DFT results

## third transition state in the aqueous oxidation of the Si-Si bond of SiH2F-SiH3 (a cluster model of silicon) by HO2⁻, 3 further explicit waters, etchant at 1 mol/L, multistep oxidation; at this point: Si-O forms, Si-Si breaks and O-O breaks
B3LYP-D4/C-PCM results
Si–Si distance to the leaving group: 2.471 Å
magnitude of the unstable-mode frequency: 400 cm^-1